- PdBr3 (space group C2/m), sheet, 1 layer: optB88-vdW (remark: doubtful) E_vac − E_F 6.0 eV
- Hf2CoGe2 (space group P4/mbm, #127): r²SCAN+rVV10 formation energy per atom -0.6 eV/atom
- MoO2 (space group Fm-3m), (110) surface, 8.7 Å film: HSE06 hybrid DFT (remark: doubtful: two programs disagree under PBEsol) magnetization M 0.7 μB/atom
- Rh4Pt5 (space group I4/mmm, #139): PET-MAD-S 1.6 (machine-learned potential) (remark: without LO-TO splitting) maximum zone-center phonon frequency (no LO-TO splitting) 195 cm⁻¹